First-principles data

Formula, Space group, System, Method, out-of-plane strain ε⊥ for the (0001) orientation [%]
ilmenite-type zinc metastannate, #148, under biaxial strain of +2% in the (0001) plane, DFT-PBEsol, -1.823
NbSiC2, #156, under biaxial strain of -0.8% in the (0001) plane, DFT-PBE, 0.526
GaAlN2, #156, under biaxial strain of -1.6% in the (0001) plane, DFT-r2SCAN, 0.816
bismuth monotelluride, #164, under biaxial strain of +1.6% in the (0001) plane, PBE+D3(BJ), -1.809
wurtzite zinc oxide, #186, under biaxial strain of -1.5% in the (0001) plane, DFT-PBEsol, 1.510
Li8WO6, R-3, -3% biaxial strain in the (0001) plane, DFT-PBEsol, 2.263
zirconium nitride, #194, under biaxial strain of -0.8% in the (0001) plane, DFT-PBEsol, 0.401
Sn2CGe, #160, under biaxial strain of +0.75% in the (0001) plane, DFT (LDA), -0.428